Simulation summary

When non-crystalline In₂₄.₃Sn₉.₃Si₃.₇O₆₂.₆ is calculated with r²SCAN (remark: a learned potential made the glass), the static dielectric constant ε_0 is 14.269. We ran HSE06 on a molybdenum dopant on a silicon site (Mo_Si) in non-crystalline Si₄N₂O₅ (remark: this method failed its lab check in oxides; a learned potential made the glass; HSE06 spreads holes too much in silica) and found that its standard deviation of the (+1/0) charge transition level above the VBM across sites is 0.47 eV and its standard deviation of the (0/-1) charge transition level above the VBM across sites is 0.28 eV. We ran r2SCAN+rVV10 on amorphous Al57Si33Y10 oxide (remark: a learned potential made the glass; this method failed its lab check; its conductivities tend to be low) and found that its Allen-Feldman thermal conductivity at 600 K is 1.32 W/m·K. When non-crystalline germanium-arsenic-tellurium-selenium (24 at.% Ge, 30 at.% As, 26 at.% Te and 20 at.% Se) is calculated with r2SCAN+rVV10 (remark: a learned potential made the glass), the harmonic phonon specific heat at 100 K is 0.200 kJ/(kg K), the harmonic phonon specific heat at 150 K is 0.236 kJ/(kg K), the harmonic phonon specific heat at 200 K is 0.254 kJ/(kg K), the harmonic phonon specific heat at 250 K is 0.263 kJ/(kg K), the harmonic phonon specific heat at 300 K is 0.268 kJ/(kg K) and the harmonic phonon specific heat at 400 K is 0.273 kJ/(kg K). When H on O's site in amorphous SiO2 is calculated with HSE06 (remark: this method failed its lab check; a learned potential made the glass; HSE06 spreads holes too much in silica), the standard deviation of the (+1/0) charge transition level above the VBM across sites is 0.40 eV, the standard deviation of the (0/-1) charge transition level above the VBM across sites is 0.37 eV and the standard deviation of the (+1/-1) charge transition level above the VBM across sites is 0.13 eV. We ran r2SCAN+rVV10 on non-crystalline In₂₃.₉Ga₁₁.₄Sn₃.₉O₆₀.₈ (remark: a learned potential made the glass) and found that its specific mass is 6.41 g cm⁻³. When amorphous As24Sb24Te29Se23 is calculated with r2SCAN+rVV10 (remark: a learned potential made the glass), the electronic dielectric constant is 14.8 and the static dielectric constant ε_0 is 28.4. We ran HSE06 on a lanthanum dopant on an aluminum site (La_Al) in non-crystalline Al₂SiO₅ (mean across sites) (remark: this method failed its lab check; a learned potential made the glass; HSE06 spreads holes too much in silica) and found that its donor level (+1/0) above E_v is 0.50 eV and its donor level (+1/0) below E_c is 5.24 eV.